Task: estimate the r2SCAN shifted to the HSE06 gap result for irarsite (IrAsS) [P213].
Answer: static refractive index n(0) 3.56, high-frequency dielectric constant 12.7, index of refraction n for 589 nm light 3.95, optical absorption edge at 1 μm⁻¹ (direct transitions only) 2.90 eV, calculated blueshift of the absorption onset from the bandgap 0.44 eV and optical absorption edge at 10 μm⁻¹ (direct transitions only) 3.08 eV

Q: What does r2SCAN+rVV10 shifted to the HSE06 gap give for Sr2TeS [P4/mmm]?
A: The static refractive index n(0) is 2.22, the high-frequency dielectric constant is 4.91, the index of refraction n for 589 nm light is 2.35, the Δn (long-wavelength limit) is 0.014, the birefringence at 589 nm is 0.025 and the optical absorption edge at 1 μm⁻¹ (direct transitions only) is 3.01 eV.

Q: What does r2SCAN shifted to the HSE06 gap give for La1 N1 O5 Ta2 [P21, monoclinic]?
A: The static refractive index n(0) is 2.28, the high-frequency dielectric constant is 5.18, the index of refraction n for 589 nm light is 2.36, the Δn (long-wavelength limit) is 0.173, the birefringence at 589 nm is 0.217 and the Abbe coefficient is 21.

Q: What does r2SCAN shifted to the HSE06 gap give for SrAgCuSe2 [C2/m]?
A: The static refractive index n(0) is 2.75, the high-frequency dielectric constant is 7.54, the index of refraction n for 589 nm light is 3.01, the Δn (long-wavelength limit) is 0.215, the birefringence at 589 nm is 0.221 and the optical absorption edge at 1 μm⁻¹ (direct transitions only) is 1.36 eV.

Q: What does r2SCAN shifted to the HSE06 gap give for Al1 Co1 Os1 Ti1 [F-43m, cubic]?
A: The static refractive index n(0) is 5.26, the high-frequency dielectric constant is 27.6, the index of refraction n for 589 nm light is 5.95, the optical absorption edge at 1 μm⁻¹ (direct transitions only) is 1.04 eV, the calculated blueshift of the absorption onset from the bandgap is 0.01 eV and the optical absorption edge at 10 μm⁻¹ (direct transitions only) is 1.17 eV.

Q: What does r2SCAN+rVV10 shifted to the HSE06 gap give for Ba1 Pb2 Rb2 S4 [C2/m, monoclinic]?
A: The static refractive index n(0) is 2.39, the high-frequency dielectric constant is 5.69, the index of refraction n for 589 nm light is 2.67, the Δn (long-wavelength limit) is 0.182, the birefringence at 589 nm is 0.339 and the optical absorption edge at 1 μm⁻¹ (direct transitions only) is 2.02 eV.

Q: What does r2SCAN shifted to the HSE06 gap give for YbBiGeO5 [Pbca]?
A: The static refractive index n(0) is 1.89, the high-frequency dielectric constant is 3.56, the index of refraction n for 589 nm light is 1.91, the Δn (long-wavelength limit) is 0.010, the birefringence at 589 nm is 0.010 and the Abbe coefficient is 51.

Task: estimate the r2SCAN shifted to the HSE06 gap result for Cd2 O8 U1 W1 [Cmmm, orthorhombic].
Answer: static refractive index n(0) 2.17, high-frequency dielectric constant 4.73, index of refraction n for 589 nm light 2.25, Δn (long-wavelength limit) 0.312, birefringence at 589 nm 0.356 and Abbe coefficient 21

Task: estimate the r2SCAN shifted to the HSE06 gap result for Ce2 O6 Pu1 [P-3m1, trigonal].
Answer: static refractive index n(0) 2.40, high-frequency dielectric constant 5.74, index of refraction n for 589 nm light 2.56, Δn (long-wavelength limit) 0.038, birefringence at 589 nm 0.076 and optical absorption edge at 1 μm⁻¹ (direct transitions only) 2.76 eV

Q: What does r2SCAN+U shifted to the HSE06 gap give for Ba2FeUO6 [Fm-3m]?
A: The static refractive index n(0) is 2.13, the high-frequency dielectric constant is 4.52, the index of refraction n for 589 nm light is 2.19, the Abbe coefficient is 25, the optical absorption edge at 1 μm⁻¹ (direct transitions only) is 4.13 eV and the calculated blueshift of the absorption onset from the bandgap is 1.35 eV.

Task: estimate the r2SCAN+U shifted to the HSE06 gap result for GeVO4 [Cmmm].
Answer: static refractive index n(0) 2.28, high-frequency dielectric constant 5.21, index of refraction n for 589 nm light 2.38, Δn (long-wavelength limit) 0.173, birefringence at 589 nm 0.197 and Abbe coefficient 15

Q: What does r2SCAN+rVV10 shifted to the HSE06 gap give for C9H9N3O4 [P-1, triclinic]?
A: The static refractive index n(0) is 1.68, the high-frequency dielectric constant is 2.84, the index of refraction n for 589 nm light is 1.72, the Δn (long-wavelength limit) is 0.316, the birefringence at 589 nm is 0.347 and the Abbe coefficient is 31.

Task: estimate the r2SCAN shifted to the HSE06 gap result for Ca10(AsO4)6Se [P-3].
Answer: static refractive index n(0) 1.79, high-frequency dielectric constant 3.21, index of refraction n for 589 nm light 1.82, Δn (long-wavelength limit) 0.000, birefringence at 589 nm 0.001 and Abbe coefficient 41

Q: What does r2SCAN shifted to the HSE06 gap give for gadolinium stannate [Fd-3m, cubic]?
A: The static refractive index n(0) is 1.98, the high-frequency dielectric constant is 3.92, the index of refraction n for 589 nm light is 2.01, the Abbe coefficient is 40, the optical absorption edge at 1 μm⁻¹ (direct transitions only) is 5.06 eV and the calculated blueshift of the absorption onset from the bandgap is 0.53 eV.

Q: What does r2SCAN shifted to the HSE06 gap give for Al1 La3 Mn1 S7 [P63, hexagonal]?
A: The static refractive index n(0) is 2.45, the high-frequency dielectric constant is 6.00, the index of refraction n for 589 nm light is 2.59, the Δn (long-wavelength limit) is 0.009, the birefringence at 589 nm is 0.001 and the Abbe coefficient is 13.

Q: What does r2SCAN+rVV10 shifted to the HSE06 gap give for LaYH2Cl4 [P-6m2]?
A: The static refractive index n(0) is 1.93, the high-frequency dielectric constant is 3.71, the index of refraction n for 589 nm light is 1.97, the Δn (long-wavelength limit) is 0.123, the birefringence at 589 nm is 0.137 and the Abbe coefficient is 32.

Task: estimate the r2SCAN shifted to the HSE06 gap result for Bi1 Li3 Mg2 O6 [C2/m, monoclinic].
Answer: static refractive index n(0) 1.89, high-frequency dielectric constant 3.57, index of refraction n for 589 nm light 1.94, Δn (long-wavelength limit) 0.060, birefringence at 589 nm 0.065 and Abbe coefficient 24

Task: estimate the r2SCAN+U shifted to the HSE06 gap result for F5 Mn1 Y1 [C2/c, monoclinic].
Answer: static refractive index n(0) 1.45, high-frequency dielectric constant 2.12, index of refraction n for 589 nm light 1.46, Δn (long-wavelength limit) 0.017, birefringence at 589 nm 0.018 and Abbe coefficient 80

Q: What does r2SCAN shifted to the HSE06 gap give for KCuPu2S4 [Cmcm]?
A: The static refractive index n(0) is 2.62, the high-frequency dielectric constant is 6.85, the index of refraction n for 589 nm light is 3.10, the Δn (long-wavelength limit) is 0.208, the birefringence at 589 nm is 1.240 and the optical absorption edge at 1 μm⁻¹ (direct transitions only) is 1.47 eV.

Task: estimate the r2SCAN+rVV10 shifted to the HSE06 gap result for K2 Sn1 Te4 U1 [P2/m, monoclinic].
Answer: static refractive index n(0) 2.79, high-frequency dielectric constant 7.77, index of refraction n for 589 nm light 3.12, Δn (long-wavelength limit) 0.466, birefringence at 589 nm 0.649 and optical absorption edge at 1 μm⁻¹ (direct transitions only) 1.55 eV

Task: estimate the r2SCAN+rVV10 shifted to the HSE06 gap result for C3H2N6O2 [P212121, orthorhombic].
Answer: static refractive index n(0) 1.72, high-frequency dielectric constant 2.97, index of refraction n for 589 nm light 1.76, Δn (long-wavelength limit) 0.236, birefringence at 589 nm 0.252 and Abbe coefficient 32

Q: What does r2SCAN shifted to the HSE06 gap give for Al1 Ir1 O6 Sn1 [P-31c, trigonal]?
A: The static refractive index n(0) is 4.11, the high-frequency dielectric constant is 16.9, the Δn (long-wavelength limit) is 1.849, the birefringence at 589 nm is 0.639, the optical absorption edge at 1 μm⁻¹ (direct transitions only) is 1.00 eV and the calculated blueshift of the absorption onset from the bandgap is 0.01 eV.

Task: estimate the r2SCAN+rVV10 shifted to the HSE06 gap result for C5H6ClN3O2 [P-1, triclinic].
Answer: static refractive index n(0) 1.82, high-frequency dielectric constant 3.31, index of refraction n for 589 nm light 1.90, Δn (long-wavelength limit) 0.481, birefringence at 589 nm 0.622 and Abbe coefficient 11

Task: estimate the r2SCAN+rVV10 shifted to the HSE06 gap result for NaICl3 [C2/m].
Answer: static refractive index n(0) 2.48, high-frequency dielectric constant 6.16, index of refraction n for 589 nm light 3.55, Δn (long-wavelength limit) 1.300, birefringence at 589 nm 3.329 and optical absorption edge at 1 μm⁻¹ (direct transitions only) 2.06 eV